(1 0 0) tetragonal FeCaPN surface in P4/nmm, film thickness 3.6 Å
functional: vdW-DF-cx
work function: 3.22 eV

MoCo5 in P-62m, (10-10) surface, 11.3 Å film
functional: r²SCAN+rVV10
remark: doubtful
work function: 4.64 eV

AuTi, (100) film, roughly 14 Å in thickness, outermost Au sites occupied by Ag
functional: HSE12s
remark: doubtful
work function: 4.07 eV

(10-10) hexagonal Zn3CuNb2 surface in P63/mmc, film thickness 13.0 Å
functional: r²SCAN+rVV10
work function: 3.94 eV

chromium phosphide, (100) film, roughly 9 Å in thickness, outermost Cr sites occupied by Mo
functional: DFT (PBEsol)
work function: 4.84 eV

(0 0 1) monoclinic AuNiY surface in P21/c, film thickness 13.7 Å
functional: HSE12s
work function: 3.73 eV

(1 1 0) cubic GaIrRuCr surface in F-43m, film thickness 6.3 Å
functional: BEEF-vdW
remark: not the ground state
work function: 4.83 eV

(1 0 0) tetragonal Ni7Ge2Si surface in I4/mmm, film thickness 5.4 Å
functional: r²SCAN+rVV10
work function: 4.68 eV

SnCo, (10-10) film, roughly 10 angstroms thick
functional: DFT (r2SCAN)
work function: 4.29 eV

(11-20) hexagonal GaSc4GeC2 surface in P-6m2, film thickness 4.9 Å
functional: hybrid DFT (HSE06)
remark: doubtful
work function: 3.22 eV

heterogenite (HCoO2) in R-3m, (10-10) surface, film thickness 5.8 Å
functional: r²SCAN+rVV10
work function: 5.92 eV

InAg5Sr, (100) film, roughly 7 Å in thickness, outermost Ag sites occupied by Li
functional: DFT (r2SCAN)
work function: 2.80 eV

CaCuBi in Pnma, (010) surface, 9.2 Å film
functional: PBEsol+D3(BJ)
work function: 3.19 eV

Y2Sc2Ge2N in I4/mmm, (100) surface, 8.5 Å film
functional: hybrid DFT (HSE06)
work function: 3.15 eV

(0 0 1) orthorhombic In2PdSc surface in Cmcm, film thickness 10.9 Å
functional: DFT (PBEsol)
remark: doubtful: the differences between the cells may be largely numerical noise or rounding
work function: 4.03 eV

Pt2Zn4AlSi, (11-20) film, about 10 Å thick (on the ordered crystal's own axes)
functional: SOGGA
work function: 4.73 eV